DFT results

ScVSi2 (Pmn21) | DFT (PBE) | unit-cell edge length a 3.620 angstrom | b 6.755 angstrom | c lattice constant 5.053 angstrom | theoretical density 4.087 g/cm3 | average nearest-neighbor distance 2.488 angstrom | shortest Si nearest-neighbour distance 2.401 angstrom
WMo3STe7 (P3m1) | rev-vdW-DF2 | unit-cell edge length a 3.488 angstrom | c lattice constant 27.72 angstrom | theoretical density 7.943 g/cm3 | average nearest-neighbor distance 2.684 angstrom
Sc5AlN6 (C2/m), -1% isotropic strain within the (001) plane | DFT (PBEsol) | unit-cell edge length a 16.02 angstrom | b 3.088 angstrom | c lattice constant 5.437 angstrom | theoretical density 4.383 g/cm3 | average nearest-neighbor distance 2.165 angstrom | shortest N nearest-neighbour distance 2.105 angstrom
InAl4P3As2 (R3m), +0.8% isotropic strain within the (0001) plane | DFT (PBE) | unit-cell edge length a 4.052 angstrom | c lattice constant 49.05 angstrom | theoretical density 3.326 g/cm3 | average nearest-neighbor distance 2.422 angstrom | shortest As nearest-neighbour distance 2.479 angstrom | d_max from As to its first coordination shell 2.662 angstrom
RuSi2 (Fm-3m) | DFT (PBE) | unit-cell edge length a 5.679 angstrom | theoretical density 5.701 g/cm3 | average nearest-neighbor distance 2.459 angstrom
K2B2VO6 (R-3m) | PBE+U | unit-cell edge length a 5.169 angstrom | c lattice constant 17.48 angstrom
V2WCo9 (R3m) | DFT (PBE) | unit-cell edge length a 5.022 angstrom | c lattice constant 18.26 angstrom
CaMgF4 (Cmmm), +1.2% [100] uniaxial strain | DFT (PBE) | unit-cell edge length a 7.062 angstrom | b 7.129 angstrom | c lattice constant 3.306 angstrom | theoretical density 2.801 g/cm3 | average nearest-neighbor distance 2.071 angstrom | shortest Ca nearest-neighbour distance 2.255 angstrom
LaTiTaO6 (Pna21), -2.25% isotropic strain within the (001) plane | DFT (PBE) | unit-cell edge length a 10.85 angstrom | b 5.352 angstrom | c lattice constant 7.756 angstrom | theoretical density 6.839 g/cm3 | average nearest-neighbor distance 1.964 angstrom | shortest O nearest-neighbour distance 1.860 angstrom
ordered Bi2Se0.5Te2.5 (Cm), at p = 4 GPa | r2SCAN+D3(BJ) | unit-cell edge length a 15.16 angstrom | b 4.187 angstrom | c lattice constant 9.462 angstrom | theoretical density 8.599 g/cm3 | average nearest-neighbor distance 2.904 angstrom | average nearest-neighbor distance at the 5-coordinate Bi site 3.041 angstrom
Ba2Cu2PSb (P-6m2), +1% isotropic strain within the (0001) plane | DFT (PBEsol) | unit-cell edge length a 4.391 angstrom | c lattice constant 9.274 angstrom | theoretical density 5.947 g/cm3 | average nearest-neighbor distance 2.804 angstrom | shortest Cu nearest-neighbour distance 2.535 angstrom | d_max from Cu to its first coordination shell 2.535 angstrom
tetragonal zirconium trialuminide, at p = 5 GPa | r2SCAN meta-GGA | unit-cell edge length a 3.945 angstrom | c lattice constant 16.96 angstrom | theoretical density 4.333 g/cm3 | average nearest-neighbor distance 2.791 angstrom | shortest Al nearest-neighbour distance 2.789 angstrom | d_max from Al to its first coordination shell 2.971 angstrom [measured: ZrAl3 (D0_23, I4/mmm) at ambient pressure: a = 4.01, c = 17.3 Å; ZrAl3 (tetragonal, I4/mmm) at ambient pressure: density = 4.1 g/cm³]
wurtzite InN (P63mc), +0.75% biaxial strain in the (0001) plane | DFT (PBEsol) | unit-cell edge length a 3.565 angstrom | c lattice constant 5.681 angstrom | theoretical density 6.841 g/cm3 | average nearest-neighbor distance 2.165 angstrom | shortest In nearest-neighbour distance 2.165 angstrom | d_max from In to its first coordination shell 2.170 angstrom [measured: unstrained InN (wurtzite, P63mc): a = 3.545, c = 5.703 Å (298 K), density = 6810 kg/m³ (300 K)]
β-Sb2Te3 (C2/m), at 0.5 GPa | PBE+D3(BJ) | unit-cell edge length a 15.06 angstrom | b 4.221 angstrom | c lattice constant 9.521 angstrom | theoretical density 6.895 g/cm3 | average nearest-neighbor distance 2.886 angstrom | shortest Sb nearest-neighbour distance 2.874 angstrom [measured: Sb2Te3 (trigonal, R-3m) at ambient pressure: density = 6.47 g/cm³]
HfZrO4 (Pc), +2.25% uniaxial strain along [001] | DFT (PBEsol) | unit-cell edge length a 5.103 angstrom | b 5.139 angstrom | c lattice constant 5.389 angstrom | theoretical density 7.963 g/cm3 | average nearest-neighbor distance 2.070 angstrom | shortest Hf nearest-neighbour distance 2.031 angstrom
SiC (P3m1) | DFT (PBE) | unit-cell edge length a 3.099 angstrom | c lattice constant 12.68 angstrom | theoretical density 3.156 g/cm3 | average nearest-neighbor distance 1.898 angstrom | smallest separation between any silicon atom and another atom 1.897 angstrom [measured: SiC (4H, P63mc): density = 3.2 g/cm³]
BaMn3O4 (R-3c) | PBE+U | unit-cell edge length a 8.677 angstrom | c lattice constant 10.99 angstrom
LaY2LuO6 (P3m1) | DFT (PBE) | unit-cell edge length a 3.718 angstrom | c lattice constant 11.86 angstrom | theoretical density 6.877 g/cm3 | average nearest-neighbor distance 2.305 angstrom | shortest La nearest-neighbour distance 2.288 angstrom | d_max from La to its first coordination shell 2.659 angstrom
HfCoNi2Si4 (Pm), -1% [100] uniaxial strain | DFT (PBEsol) | unit-cell edge length a 5.199 angstrom | b 3.666 angstrom | c lattice constant 5.501 angstrom | theoretical density 7.564 g/cm3 | average nearest-neighbor distance 2.318 angstrom | shortest Co nearest-neighbour distance 2.194 angstrom
WSiC2 (P3m1), +1% [11-20] uniaxial strain | DFT (PBEsol) | unit-cell edge length a 3.095 angstrom | c lattice constant 11.05 angstrom | theoretical density 8.493 g/cm3 | average nearest-neighbor distance 1.934 angstrom | shortest C nearest-neighbour distance 1.886 angstrom | d_max from C to its first coordination shell 2.095 angstrom
TaVS5 (I4mm) | DFT (PBEsol) | unit-cell edge length a 6.250 angstrom | c lattice constant 11.08 angstrom | theoretical density 3.010 g/cm3 | average nearest-neighbor distance 2.210 angstrom | shortest V nearest-neighbour distance 2.161 angstrom | d_max from V to its first coordination shell 2.226 angstrom
gallium arsenide (GaAs) | DFT (PBE) | unit-cell edge length a 5.742 angstrom | theoretical density 5.074 g/cm3 | average nearest-neighbor distance 2.487 angstrom [measured: a = 5.653 Å (300 K), density = 5.32 g/cm³ (semi-insulating)]
Sr2HfZrO6 (I4/m), -0.5% isotropic strain within the (001) plane | DFT (PBE) | unit-cell edge length a 5.768 angstrom | c lattice constant 8.386 angstrom | theoretical density 6.439 g/cm3 | average nearest-neighbor distance 2.193 angstrom | shortest O nearest-neighbour distance 2.081 angstrom | d_max from O to its first coordination shell 2.107 angstrom
ordered CuS0.5Se0.5 (P-6m2), at p = 4 GPa | DFT (PBEsol) | unit-cell edge length a 3.628 angstrom | c lattice constant 5.194 angstrom | theoretical density 6.679 g/cm3 | average nearest-neighbor distance 2.451 angstrom | average nearest-neighbor distance at the 7-coordinate Cu site 2.468 angstrom